Relaxed structures from a DFT study of these cases:
- an O vacancy with Mg in place of Hf beside it near the interface of monoclinic HfO2(001) on amorphous SiO2
- an O vacancy near the interface of monoclinic HfO2(001) on amorphous SiO2

They can include metastable forms and reference structures, such as a clean host or a free molecule. Learned potentials proposed many of the starting structures, and made any amorphous part.

A periodic cell (Hf49MgO177Si39, charge -2), relaxed in r2SCAN:
266
Lattice="11.4649 0 0 0.1224 11.5557 0 0 0 26.6217" pbc="T T T"
O 10.51 1.85 0.111
O 0.543 4.096 0.064
O 2.893 8.653 0.104
O 7.95 8.846 0.118
O 3.469 11.334 0.088
O 1.173 6.748 0.2
O 6.18 4.18 0.298
O 2.791 2.312 0.504
O 9.659 5.32 0.53
O 0.601 9.331 0.515
O 7.469 0.27 0.615
Hf 5.694 11.423 0.71
O 5.458 7.035 0.779
Hf 3.549 6.795 1
Hf 10.01 9.035 0.994
Hf 0.795 2.249 1.239
Hf 7.779 4.509 1.255
Hf 9.136 0.804 1.415
Hf 4.755 3.208 1.39
Hf 0.154 5.602 1.603
Hf 2.429 10.113 1.569
Hf 6.838 8 1.7
O 1.218 0.333 1.774
O 8.334 2.705 1.804
O 3.638 4.903 1.753
O 5.886 9.751 1.898
O 10.653 7.375 2.003
O 5.495 1.458 2.347
O 10.15 10.706 2.393
O 7.769 6.183 2.467
O 0.94 3.789 2.552
O 3.318 8.376 2.58
O 10.834 1.764 2.739
O 8.636 8.685 2.73
O 6.317 4.034 2.821
O 1.723 6.294 2.807
O 3.888 10.985 2.776
O 3.575 2.87 3.234
O 10.358 5.14 3.236
O 8.16 0.578 3.283
O 1.27 9.753 3.272
O 5.914 7.602 3.51
Hf 0.236 0.025 3.669
Hf 7.171 2.321 3.707
Hf 2.648 4.635 3.722
Hf 9.524 6.997 3.736
Hf 4.865 9.376 3.775
Hf 3.997 1.072 4.049
Hf 8.687 10.323 4.119
Hf 10.893 3.373 4.178
Hf 6.348 5.706 4.198
Hf 1.804 7.952 4.161
O 1.965 0.793 4.411
O 8.885 3.06 4.499
O 4.353 5.409 4.474
O 6.68 10.044 4.468
O 11.259 7.574 4.57
O 5.894 1.339 5.029
O 10.573 10.578 5.033
O 1.346 3.656 5.105
O 8.26 5.954 5.114
O 3.684 8.272 5.171
O 11.181 1.493 5.321
O 6.632 3.8 5.381
O 2.098 6.1 5.414
O 8.987 8.414 5.381
O 4.408 10.755 5.355
O 3.623 2.058 5.907
O 1.395 8.999 5.921
O 8.302 11.325 5.924
O 10.53 4.402 5.963
O 5.996 6.602 6.062
Hf 1.616 1.738 6.314
Hf 6.305 10.979 6.334
Hf 8.506 4.079 6.367
Hf 3.96 6.371 6.406
Hf 10.882 8.644 6.376
Hf 9.93 0.448 6.722
Hf 5.347 2.757 6.739
Hf 0.807 5.075 6.824
Hf 7.745 7.372 6.825
Hf 3.144 9.673 6.785
O 8.995 2.267 7.129
O 4.399 4.541 7.137
O 6.762 9.15 7.114
O 2.182 11.465 7.062
O 11.375 6.882 7.245
O 10.916 10.32 7.61
O 6.244 1.065 7.66
O 1.691 3.354 7.713
O 8.61 5.664 7.763
O 4.062 7.956 7.775
O 0.12 1.311 7.908
O 7.036 3.646 7.98
O 2.485 5.92 8.037
O 9.406 8.205 8.048
O 4.819 10.531 7.951
O 8.871 0.117 8.52
O 4.305 2.437 8.55
O 2.068 9.296 8.503
O 11.197 4.724 8.635
O 6.705 7.054 8.679
Hf 7.928 1.892 8.923
Hf 1.083 11.104 8.928
Hf 3.347 4.21 8.995
Hf 5.715 8.835 8.984
Hf 10.312 6.56 9.109
Hf 4.696 0.614 9.371
Hf 0.186 2.859 9.394
Hf 7.126 5.223 9.429
Hf 9.457 9.885 9.427
Hf 2.547 7.571 9.489
O 2.72 0.221 9.718
O 5.13 4.914 9.848
O 7.451 9.507 9.756
O 9.637 2.49 9.878
O 0.601 7.092 9.951
O 11.376 9.891 10.089
O 6.646 0.85 10.258
O 2.046 3.174 10.304
O 8.998 5.419 10.372
O 4.505 7.724 10.407
O 0.424 0.985 10.455
O 7.328 3.334 10.517
O 5.189 10.242 10.533
O 2.881 5.594 10.629
O 9.755 7.914 10.794
O 4.363 1.613 11.121
O 2.216 8.857 11.095
O 9.086 10.935 11.136
O 11.284 3.849 11.284
O 6.775 6.135 11.525
Hf 2.204 1.179 11.591
Hf 9.227 3.735 11.554
Hf 4.767 5.924 11.636
Hf 7.192 10.489 11.621
Hf 0.201 8.405 11.73
Hf 6.219 2.167 11.845
Mg 10.573 0.236 11.866
Hf 1.591 4.606 12.026
Hf 3.928 9.494 11.956
Hf 8.477 7.071 12.406
O 7.607 8.791 12.45
O 3.079 11.152 12.392
O 5.105 3.849 12.524
O 1.516 6.897 12.529
O 11.337 10.089 12.68
O 2.584 2.905 12.827
O 7.287 0.672 12.877
O 0.71 0.738 13.021
O 7.839 3.008 12.96
O 4.06 7.701 13.028
O 9.433 5.052 13.058
O 5.543 10.505 13.087
O 3.332 5.381 13.23
O 10.544 7.204 13.265
Si 4.043 3.086 13.524
O 4.833 1.592 13.641
Si 8.548 1.613 13.617
Si 2.75 6.866 13.573
O 0.527 4.849 13.659
Si 10.657 5.681 13.947
Si 0.683 10.963 14.008
O 1.679 9.518 14.099
Si 5.07 0.026 14.241
O 8.078 6.897 14.392
O 10.72 10.839 14.907
O 3.901 3.536 15.032
O 3.963 10.951 15.029
O 2.323 7.227 15.1
O 8.187 1.741 15.263
O 1.391 0.127 15.363
O 6.152 0.221 15.413
O 10.466 5.431 15.549
Si 1.618 8.653 15.472
O 8.935 9.034 15.717
Si 8.187 7.592 15.818
O 11.529 8.528 15.9
Si 10.381 9.697 15.969
Si 2.768 11.036 16.095
Si 6.909 1.396 16.203
O 6.707 7.794 16.425
O 5.964 2.716 16.465
Si 4.579 3.565 16.478
O 2.434 9.503 16.592
O 4.763 5.137 16.814
O 8.928 6.76 17.036
Si 10.231 5.816 17.094
O 3.186 0.314 17.374
O 3.464 2.964 17.478
O 10.393 10.32 17.462
O 7.221 0.781 17.686
O 11.527 6.599 17.678
O 4.507 7.706 17.657
Si 6.017 8.32 17.763
O 6.266 9.907 17.825
Si 4.149 6.141 17.925
O 2.567 5.958 18.095
O 10.039 4.599 18.204
Si 2.986 1.64 18.253
O 1.435 1.738 18.683
Si 7.05 11.059 18.655
Si 1.177 6.342 18.803
Si 10.104 10.538 19.013
O 6.584 7.736 19.188
O 4.896 5.7 19.297
O 8.494 10.598 19.262
O 10.723 0.337 19.489
O 3.945 1.571 19.542
Si 10.7 4.341 19.689
O 0.651 5.131 19.744
O 1.38 7.665 19.694
Si 0.361 1.448 19.856
O 10.775 9.336 19.889
O 6.024 11.355 19.88
O 10.977 2.8 20.057
Si 6.087 6.472 20.057
O 7.336 5.492 20.306
O 1.834 10.11 20.448
Si 0.747 8.896 20.497
Si 4.822 0.753 20.603
O 9.758 4.874 20.901
O 1.205 0.992 21.191
O 5.767 1.783 21.407
Si 8.292 5.034 21.525
O 5.454 6.868 21.51
O 3.828 11.532 21.531
Si 2.221 11.23 21.568
O 5.179 4.239 21.985
O 7.703 3.612 22.106
O 0.555 8.488 22.06
Si 6.197 3.022 22.321
Si 5.022 5.739 22.585
O 8.283 6.201 22.677
O 1.747 10.61 23.015
O 3.538 5.883 23.144
Si 0.767 9.345 23.414
O 6.029 2.454 23.84
O 6.007 5.839 23.866
Si 7.4 6.615 23.993
O 10.798 9.835 23.953
O 10.129 0.715 24.336
O 7.117 8.177 24.263
O 11.246 2.994 24.426
O 1.724 4.676 24.374
O 8.293 10.41 24.5
O 3.526 1.442 24.584
Si 3.227 5.192 24.589
O 1.357 8.421 24.601
O 10.729 5.515 24.761
Si 9.819 10.774 24.81
Si 4.811 2.434 24.886
O 4.164 3.904 24.916
Si 0.343 4.367 25.079
Si 11.103 1.617 25.215
O 8.167 6.034 25.3
Si 7.281 9.422 25.311
O 1.136 1.06 25.658
O 5.952 10.213 25.725
O 3.457 6.221 25.751
Si 9.705 6.235 25.783
Si 2.767 1.1 25.981
O 10.15 7.748 25.997
Si 1.394 8.233 26.204
O 5.237 1.847 26.352
O 9.988 10.776 26.423

A periodic cell (Hf49MgO177Si39), relaxed in r2SCAN:
266
Lattice="11.4649 0 0 0.1224 11.5557 0 0 0 26.6217" pbc="T T T"
O 0.55 4.08 0.048
O 10.503 1.84 0.101
O 2.893 8.639 0.104
O 7.948 8.835 0.115
O 3.466 11.322 0.093
O 1.177 6.733 0.21
O 6.164 4.163 0.305
O 2.792 2.297 0.505
O 9.656 5.295 0.53
O 0.598 9.314 0.515
O 7.459 0.263 0.597
Hf 5.691 11.402 0.683
O 5.463 7.015 0.762
Hf 3.554 6.775 0.977
Hf 10.008 9.011 0.983
Hf 0.791 2.23 1.22
Hf 7.771 4.487 1.247
Hf 9.13 0.783 1.395
Hf 4.737 3.184 1.379
Hf 0.144 5.58 1.586
Hf 2.422 10.094 1.56
Hf 6.832 7.987 1.684
O 1.212 0.314 1.78
O 8.321 2.683 1.809
O 3.63 4.889 1.761
O 5.875 9.735 1.9
O 10.649 7.353 2.012
O 5.479 1.439 2.352
O 10.139 10.686 2.397
O 0.923 3.769 2.541
O 7.759 6.161 2.465
O 3.304 8.35 2.578
O 10.823 1.741 2.73
O 8.627 8.66 2.727
O 6.309 4.011 2.829
O 1.698 6.266 2.82
O 3.868 10.953 2.795
O 3.544 2.836 3.223
O 10.334 5.109 3.227
O 8.134 0.544 3.264
O 1.248 9.721 3.264
O 5.897 7.569 3.5
Hf 0.342 11.549 3.649
Hf 7.154 2.285 3.69
Hf 2.634 4.609 3.704
Hf 9.508 6.964 3.72
Hf 4.852 9.342 3.765
Hf 3.984 1.047 4.032
Hf 10.871 3.346 4.15
Hf 1.79 7.927 4.138
Hf 8.675 10.298 4.094
Hf 6.335 5.68 4.18
O 1.952 0.742 4.426
O 8.865 3.021 4.507
O 4.339 5.377 4.479
O 6.669 10 4.479
O 11.245 7.535 4.583
O 5.873 1.305 5.037
O 10.555 10.542 5.04
O 1.317 3.623 5.096
O 8.236 5.923 5.117
O 3.662 8.234 5.165
O 11.163 1.461 5.313
O 6.611 3.767 5.402
O 2.079 6.064 5.42
O 8.969 8.383 5.385
O 4.4 10.71 5.38
O 3.6 2.044 5.888
O 10.503 4.385 5.949
O 1.382 8.99 5.915
O 8.28 11.324 5.892
O 5.976 6.582 6.065
Hf 1.603 1.705 6.285
Hf 6.302 10.945 6.319
Hf 8.488 4.04 6.352
Hf 3.948 6.335 6.385
Hf 10.873 8.608 6.351
Hf 9.91 0.416 6.689
Hf 5.317 2.714 6.724
Hf 0.78 5.035 6.786
Hf 7.717 7.349 6.803
Hf 3.135 9.63 6.768
O 8.989 2.24 7.144
O 4.368 4.496 7.138
O 6.764 9.139 7.148
O 2.208 11.453 7.111
O 11.372 6.854 7.265
O 10.893 10.284 7.633
O 6.21 1.022 7.685
O 1.651 3.325 7.701
O 8.574 5.636 7.77
O 4.03 7.93 7.763
O 0.094 1.263 7.897
O 7.02 3.593 8.021
O 2.456 5.879 8.04
O 9.391 8.161 8.037
O 4.804 10.491 7.999
O 8.796 0.065 8.454
O 4.24 2.362 8.526
O 2.012 9.248 8.494
O 11.139 4.676 8.613
O 6.694 7.049 8.697
Hf 7.897 1.831 8.912
Hf 1.099 11.083 8.905
Hf 3.315 4.155 8.97
Hf 5.731 8.838 9.023
Hf 10.271 6.5 9.075
Hf 0.129 2.811 9.35
Hf 9.452 9.852 9.336
Hf 4.707 0.553 9.367
Hf 7.104 5.203 9.4
Hf 2.509 7.512 9.405
O 2.746 0.085 9.826
O 5.094 4.917 9.795
O 7.467 9.537 9.802
O 9.577 2.411 9.9
O 0.557 7.001 9.989
O 11.349 9.927 10.161
O 6.614 0.871 10.319
O 1.959 3.171 10.286
O 4.414 7.738 10.348
O 0.478 0.974 10.419
O 8.972 5.359 10.391
O 7.251 3.367 10.634
O 2.846 5.58 10.633
O 5.185 10.201 10.636
O 9.684 7.909 10.786
O 4.257 1.751 11.034
O 9.164 11.025 11.005
O 2.118 8.835 11.075
O 11.168 3.818 11.246
Hf 9.139 3.672 11.521
Hf 4.743 5.965 11.542
O 6.737 6.179 11.458
Hf 2.25 1.202 11.586
Hf 0.113 8.253 11.728
Hf 7.4 10.55 11.685
Mg 10.924 11.375 11.665
Hf 5.992 2.221 11.839
Hf 1.447 4.619 11.939
Hf 3.748 9.461 11.876
Hf 8.364 7.08 12.405
O 5.101 4.03 12.491
O 7.451 8.789 12.482
O 3.343 11.262 12.512
O 1.487 6.857 12.618
O 5.89 0.146 12.748
O 2.505 3.035 12.783
O 11.392 9.857 12.833
O 0.717 0.575 12.903
O 4.043 7.66 12.943
O 7.828 2.306 12.995
O 9.242 4.798 13.154
O 10.421 6.979 13.151
O 3.301 5.315 13.268
Si 3.867 3.578 13.544
O 8.563 11.38 13.508
O 0.415 4.739 13.61
Si 2.769 6.84 13.597
O 4.64 2.008 13.668
Si 10.514 5.499 13.933
Si 0.847 10.893 14.009
Si 5.07 0.51 14.081
O 1.941 9.506 14.059
Si 8.018 1.17 14.17
O 8.005 6.867 14.373
O 6.443 0.857 15.038
O 4.419 11.051 15.016
O 1.747 0.191 15.131
O 3.814 3.755 15.132
O 2.529 7.237 15.142
O 11.031 10.836 15.075
O 10.384 5.331 15.539
Si 1.889 8.702 15.483
O 8.407 1.871 15.636
O 9.218 8.859 15.572
Si 8.235 7.578 15.792
O 0.365 8.55 15.965
Si 10.579 9.609 16.002
Si 3.072 11.145 15.973
Si 6.957 1.729 16.409
O 6.802 7.987 16.408
O 5.994 3.009 16.518
Si 4.546 3.788 16.548
O 2.752 9.63 16.501
O 4.774 5.346 16.851
O 8.855 6.67 17.014
Si 10.168 5.738 17.085
O 3.399 0.53 17.202
O 10.366 10.138 17.507
O 3.525 3.131 17.602
O 11.459 6.556 17.613
O 4.55 7.854 17.658
O 6.966 0.911 17.777
Si 6.073 8.417 17.766
O 6.267 10.014 17.821
Si 4.131 6.319 17.971
O 2.544 6.135 18.073
Si 3.064 1.721 18.239
O 10.002 4.538 18.199
O 1.501 1.708 18.622
Si 6.992 11.128 18.732
Si 1.109 6.39 18.759
Si 10.095 10.569 19.018
O 6.63 7.808 19.183
O 8.488 10.758 19.224
O 10.768 0.376 19.335
O 4.856 5.857 19.34
O 3.975 1.537 19.538
O 1.219 7.726 19.634
Si 10.704 4.332 19.678
O 0.642 5.15 19.688
Si 0.406 1.452 19.794
O 11.037 2.803 20.024
O 10.689 9.439 20.021
O 6.003 11.312 19.99
Si 6.111 6.558 20.078
O 7.34 5.54 20.287
Si 0.677 8.926 20.534
O 1.809 10.098 20.465
Si 4.797 0.75 20.665
O 9.756 4.86 20.881
O 1.194 0.985 21.15
O 5.74 1.802 21.427
Si 8.29 5.043 21.505
O 5.506 6.927 21.548
Si 2.187 11.226 21.581
O 3.79 11.543 21.571
O 5.189 4.276 21.96
O 7.697 3.618 22.069
O 0.542 8.464 22.082
Si 6.189 3.052 22.32
Si 5.035 5.769 22.585
O 8.289 6.19 22.675
O 1.694 10.619 23.024
O 3.546 5.9 23.132
Si 0.745 9.331 23.431
O 6.03 2.487 23.84
O 6.01 5.829 23.875
Si 7.406 6.601 23.992
O 10.773 9.798 23.978
O 10.136 0.695 24.331
O 1.716 4.688 24.346
O 7.133 8.165 24.255
O 11.259 2.976 24.41
O 8.278 10.417 24.508
O 3.528 1.43 24.578
Si 3.221 5.191 24.565
O 1.357 8.408 24.605
O 10.72 5.494 24.755
Si 9.806 10.765 24.815
Si 4.806 2.434 24.878
O 4.142 3.897 24.911
Si 0.346 4.354 25.06
Si 11.104 1.605 25.204
O 8.161 6.017 25.305
Si 7.279 9.407 25.303
O 1.135 1.053 25.672
O 3.45 6.212 25.738
O 5.941 10.181 25.722
Si 9.7 6.209 25.779
Si 2.771 1.087 25.975
O 10.15 7.72 26.008
Si 1.394 8.216 26.204
O 5.23 1.834 26.345
O 9.978 10.768 26.432

A periodic cell (Hf49MgO177Si39, charge +1, net moment 1 μB), relaxed in r2SCAN:
266
Lattice="11.4649 0 0 0.1224 11.5557 0 0 0 26.6217" pbc="T T T"
O 0.556 4.056 0.032
O 10.504 1.814 0.088
O 2.894 8.616 0.082
O 7.951 8.826 0.114
O 3.465 11.296 0.088
O 1.18 6.711 0.188
O 6.15 4.138 0.295
O 2.793 2.271 0.5
O 9.667 5.262 0.535
O 0.601 9.29 0.496
O 7.459 0.24 0.597
O 5.47 6.991 0.746
Hf 5.689 11.382 0.678
Hf 3.561 6.754 0.942
Hf 10.012 8.989 0.967
Hf 0.793 2.205 1.204
Hf 7.765 4.465 1.224
Hf 9.131 0.761 1.381
Hf 4.73 3.163 1.371
Hf 2.42 10.068 1.541
Hf 0.15 5.556 1.567
O 3.624 4.87 1.75
Hf 6.836 7.965 1.67
O 1.212 0.289 1.776
O 8.317 2.662 1.799
O 5.874 9.709 1.894
O 10.653 7.33 2
O 5.481 1.419 2.356
O 10.141 10.664 2.392
O 0.925 3.745 2.529
O 7.761 6.136 2.451
O 3.304 8.327 2.561
O 10.826 1.716 2.726
O 8.63 8.637 2.718
O 6.309 3.991 2.818
O 1.693 6.245 2.813
O 3.867 10.931 2.786
O 3.54 2.812 3.22
O 10.342 5.085 3.222
O 8.138 0.521 3.26
O 1.249 9.696 3.255
O 5.899 7.545 3.49
Hf 0.344 11.522 3.638
Hf 7.15 2.258 3.671
Hf 2.631 4.586 3.686
Hf 9.511 6.937 3.698
Hf 4.851 9.316 3.746
Hf 3.983 1.022 4.021
Hf 10.871 3.32 4.132
Hf 1.789 7.903 4.118
Hf 8.678 10.273 4.08
Hf 6.336 5.656 4.158
O 1.953 0.713 4.43
O 8.865 2.992 4.5
O 4.339 5.351 4.47
O 6.67 9.98 4.469
O 11.245 7.518 4.57
O 5.873 1.276 5.037
O 10.557 10.511 5.042
O 1.316 3.592 5.09
O 8.233 5.895 5.104
O 3.66 8.206 5.153
O 11.164 1.431 5.322
O 6.607 3.738 5.392
O 2.076 6.033 5.41
O 8.966 8.356 5.37
O 4.396 10.681 5.37
O 3.6 2.015 5.89
O 10.5 4.356 5.936
O 1.382 8.963 5.913
O 8.285 11.296 5.894
O 5.974 6.557 6.053
Hf 1.606 1.674 6.28
Hf 8.489 4.009 6.327
Hf 10.872 8.583 6.331
Hf 6.302 10.926 6.296
Hf 3.948 6.308 6.361
Hf 9.915 0.385 6.686
Hf 5.318 2.692 6.712
Hf 0.781 4.997 6.76
Hf 7.715 7.325 6.772
Hf 3.134 9.605 6.75
O 8.995 2.212 7.146
O 4.367 4.471 7.137
O 6.76 9.113 7.132
O 2.209 11.426 7.124
O 11.355 6.81 7.235
O 10.902 10.253 7.645
O 6.213 0.999 7.687
O 1.654 3.296 7.702
O 8.57 5.614 7.751
O 4.026 7.902 7.752
O 0.097 1.228 7.926
O 7.021 3.571 8.012
O 2.45 5.853 8.028
O 9.387 8.139 8.017
O 4.805 10.47 7.986
O 8.803 0.037 8.465
O 4.246 2.342 8.533
O 2.014 9.22 8.496
O 11.124 4.625 8.593
O 6.695 7.026 8.688
Hf 7.902 1.807 8.898
Hf 1.1 11.047 8.913
Hf 3.308 4.129 8.956
Hf 10.239 6.447 9.014
Hf 5.748 8.817 8.992
Hf 4.725 0.527 9.344
Hf 0.122 2.783 9.35
Hf 9.46 9.819 9.326
Hf 7.092 5.176 9.379
Hf 2.515 7.476 9.368
O 2.762 0.032 9.843
O 5.085 4.912 9.795
O 7.475 9.523 9.788
O 9.576 2.365 9.919
O 0.54 6.96 9.933
O 11.356 9.89 10.19
O 6.618 0.853 10.327
O 1.956 3.133 10.289
O 4.401 7.737 10.335
O 8.953 5.323 10.368
O 0.496 0.927 10.472
O 7.235 3.349 10.623
O 2.836 5.552 10.627
O 5.212 10.202 10.607
O 9.667 7.852 10.745
O 4.248 1.708 11.037
O 9.184 10.97 11.02
O 2.076 8.799 11.081
O 11.16 3.812 11.236
Hf 9.122 3.654 11.505
Hf 4.736 5.957 11.528
O 6.726 6.169 11.475
Hf 2.277 1.184 11.566
Hf 0.096 8.13 11.626
Hf 7.396 10.538 11.673
Mg 10.921 11.361 11.719
Hf 5.987 2.21 11.831
Hf 3.744 9.47 11.784
Hf 1.435 4.586 11.937
Hf 8.362 7.068 12.403
O 5.077 4.023 12.471
O 7.447 8.778 12.463
O 3.264 11.209 12.535
O 1.462 6.803 12.556
O 5.869 0.103 12.769
O 2.51 3.023 12.79
O 10.926 9.681 12.824
O 3.975 7.731 12.94
O 0.642 0.624 13.001
O 7.792 2.314 12.995
O 10.431 6.894 13.088
O 9.212 4.75 13.157
O 3.311 5.351 13.298
Si 3.869 3.576 13.546
O 8.582 11.414 13.491
O 0.409 4.688 13.618
Si 2.721 6.866 13.561
O 4.654 2.003 13.666
Si 10.495 5.44 13.923
Si 5.107 0.524 14.113
O 1.519 9.772 14.088
Si 8.027 1.191 14.172
Si 0.89 11.321 14.347
O 8.096 6.936 14.387
O 2.316 7.411 15.026
O 6.469 0.861 15.056
O 3.81 3.74 15.131
O 4.406 11.11 15.06
O 10.971 11.099 15.172
O 1.843 0.462 15.363
O 10.339 5.286 15.528
Si 1.672 8.839 15.45
O 9.098 9.105 15.524
O 8.426 1.897 15.63
Si 8.298 7.698 15.783
Si 10.439 9.824 16.044
O 0.196 8.732 16.058
Si 3.153 11.21 16.109
Si 6.983 1.762 16.42
O 6.848 7.936 16.445
O 2.666 9.692 16.419
O 6.016 3.04 16.496
Si 4.558 3.804 16.538
O 4.763 5.372 16.802
O 9.088 6.909 16.983
Si 10.268 5.812 17.053
O 3.526 0.468 17.397
O 0.215 6.49 17.45
O 10.189 10.347 17.534
O 3.555 3.111 17.585
O 4.62 7.885 17.696
O 6.976 0.95 17.787
Si 6.155 8.424 17.804
O 6.387 10.018 17.813
Si 4.225 6.336 17.987
O 10.02 4.701 18.243
O 2.656 6.159 18.181
Si 3.118 1.749 18.327
O 1.542 1.683 18.635
Si 1.183 6.459 18.735
Si 6.982 11.178 18.761
Si 10.041 10.698 19.091
O 6.708 7.829 19.225
O 5.02 5.812 19.286
O 10.75 0.482 19.395
O 8.449 10.887 19.374
O 1.196 7.866 19.5
O 3.983 1.703 19.665
Si 10.745 4.445 19.706
O 0.653 5.306 19.732
Si 0.435 1.523 19.822
O 5.888 11.329 19.927
O 11.13 2.916 19.98
O 10.678 9.526 20.008
Si 6.202 6.552 20.096
O 7.435 5.552 20.331
Si 0.676 9.005 20.491
O 1.798 10.188 20.452
Si 4.796 0.796 20.716
O 9.822 4.882 20.958
O 1.199 1.059 21.19
O 5.84 1.747 21.478
O 5.525 6.892 21.539
O 3.658 0.035 21.606
Si 8.349 5.045 21.569
Si 2.176 11.281 21.605
O 5.237 4.236 21.946
O 0.565 8.489 22.026
O 7.752 3.614 22.114
Si 6.248 3.032 22.35
Si 5.054 5.727 22.569
O 8.319 6.184 22.741
O 1.674 10.636 23.027
O 3.557 5.846 23.096
Si 0.741 9.324 23.404
O 6.057 2.49 23.874
O 6.01 5.794 23.875
Si 7.395 6.577 24.031
O 10.759 9.764 23.95
O 10.143 0.666 24.316
O 1.7 4.694 24.327
O 7.113 8.139 24.277
O 11.269 2.947 24.395
Si 3.217 5.167 24.54
O 8.273 10.396 24.499
O 3.541 1.4 24.572
O 1.353 8.394 24.576
O 10.691 5.455 24.748
Si 9.805 10.738 24.797
Si 4.81 2.416 24.882
O 4.121 3.867 24.907
Si 0.34 4.332 25.045
Si 11.108 1.579 25.191
Si 7.275 9.394 25.302
O 8.133 5.992 25.359
O 1.139 1.031 25.667
O 3.458 6.198 25.704
O 5.937 10.169 25.721
Si 9.691 6.177 25.785
Si 2.776 1.062 25.965
O 10.145 7.689 26.002
Si 1.395 8.194 26.176
O 5.225 1.81 26.351
O 9.98 10.742 26.417
